First-principles data

According to LAK on r2SCAN geometries, an O atom (bonded to 2 In and 2 Zn; to 2 In and 1 Zn without the defect; 2.42 Å from the defect) at interstitial H (charge -1; as a hydroxyl; nearest metals Zn at 2.4 Å, Zn at 2.4 Å, In at 2.5 Å, Ga at 2.6 Å and In at 2.6 Å) in a-InGaZnO4 (cooling rate 270 K/ps) (remark: such values missed their lab check; a learned potential made the glass; metals trap two of the electrons, and in HSE06 such forms are almost never as stable as charge +1) has a C_Q(¹⁷O) of 2.28 MHz.